With r2SCAN+rVV10, we obtain for AgCd2GaTe4 (space group I-42m, No. 121) an elongation of the equilibrium shape of 1, a flatness of the equilibrium shape of 1, a share of the equilibrium shape on its main form of face of 55 %, a mean surface energy of the equilibrium shape of 0.40 J/m², a formation energy of a 5 nm particle of -0.300 eV per atom and a sphericity of the equilibrium shape of 0.92.
With r2SCAN+rVV10, we obtain for the (111) surface of Bi24OsSb7S48 (space group P1) a surface energy of 0.3 J/m2.
Calculations on PtTeSe (space group P21/m, No. 11) with r2SCAN+D4 yield a density of 9.56 g/cm³, an energy above competing phases of 19 meV/atom and a states at Fermi level of 0.30 per eV per atom.
With r²SCAN, we obtain for La6Ir2Ag (space group P-31m, No. 162) a formation energy of -0.5 eV/atom.
Calculations on spinel Lu2MgSe4 with r²SCAN yield a density of 6.08 g/cm³, an energy above competing phases of -8 meV/atom and a cohesive energy of 4.85 eV/atom.
Calculations on CaMgAu (space group Pnma, No. 62) with r²SCAN yield a bulk modulus of 54 GPa.
With r²SCAN, we obtain for the (231) surface of MoNi4 (space group I4/m) (no spin) a surface energy of 2.7 J/m2.
Calculations on PbFe2O(PO4)2 (space group Pmc21, No. 26) with r2SCAN+U yield a largest atomic moment of 4.01 μB, a magnetisation of 0.00 T and a lead of parallel spins over the best other order of -86 meV per magnetic atom.
Calculations on ZnInAlO4 (space group Imma) with HSE06 yield a theoretical band gap of 3.9 eV.
Calculations on SnSiO3 (space group P2/c) with r2SCAN+rVV10 yield a net magnetic moment of 0.0 μB/atom.
With r²SCAN, we obtain for Tl2ZnSnS4 (space group I-42m) a density of 5.97 g/cm³, an energy above competing phases of 32 meV/atom and a cohesive energy of 3.17 eV/atom.
Calculations on Fe5Al2Si (space group I4/mmm, No. 139) with r²SCAN yield a largest atomic moment of 2.71 μB, a magnetisation of 0.00 T, a size of the spin polarisation at Fermi level of 0.00 % and a lead of parallel spins over the best other order of -17 meV per magnetic atom.
With r2SCANh, we obtain for MgCd2Te3 (space group Cc, No. 9) a formation energy of -0.8 eV/atom.
With r²SCAN, we obtain for the (0001) surface plane of Ti2Ge (space group P-62m, No. 189) a surface energy of 2.0 J/m2.
Calculations on Rh2Pd13 (space group P-3m1, No. 164) with PBEsol yield a bulk modulus of 216 GPa.
Calculations on the (110) surface plane of Rb2Zn3O4 (space group C2/c, No. 15) with the study of adsorption in HSE06+D4 (starting from r2SCAN's structures) (remark: at this coverage) yield an adsorption energy of H by HSE06+D4 of 0.14 eV.
With r²SCAN, we obtain for Y8C5 (space group C2/m) a density of 4.71 g/cm³ and a cohesive energy of 5.84 eV/atom.
With r2SCAN+rVV10, we obtain for NaLiBi (space group P-62m, No. 189) a shear modulus of 19 GPa and a Young's modulus of 47 GPa.
Calculations on the (11-3) surface plane of Sc2Ti3Si4 (space group P21/c, No. 14) with r2SCAN+rVV10 yield a surface energy of 2.2 J/m2.
With r2SCAN+rVV10, we obtain for stannite-type Cu2CdSnS4 a bulk modulus of 75 GPa.
With HSE06, as a correction to r2SCAN+rVV10, we obtain for the (110) surface plane of CuBe2GaS4 (space group I-42m, No. 121) (remark: from the mean of two faces 0.3 eV apart) an ionisation energy by HSE06 of 6.32 eV and an electron affinity by HSE06 at the most stable face of 2.92 eV.
With r2SCAN+U, we obtain for Cu4Al7SbO16 (space group P2/m) a density of 4.94 g/cm³, an energy above competing phases of 88 meV/atom and a states at Fermi level of 0.24 per eV per atom.
With derived from HSE06, and from the study of doping limits (r2SCAN+rVV10, against HSE06's band edges), we obtain for hexagonal InGaO3 a span between the two doping limits of 3.83 eV.
With r²SCAN, we obtain for Sr2Si3 (space group Cmcm, No. 63) a net magnetic moment of 0.0 μB/atom.